3-atom Cu cluster on the bare m-WO3(001) surface, most stable of the structures adsorbed flat | r²SCAN+rVV10 | shortest Cu-Cu distance in the cluster: 2.29 Å | shortest distance to a surface O atom: 1.85 Å | Bader net charge on the supported cluster (positive = electron-deficient): 1.06 e | net Hirshfeld spin moment of the cluster: 0.0 μB | cluster–support adhesion energy, E_adh (gas-phase cluster fixed in the adsorbed geometry as reference, positive for binding): 5.46 eV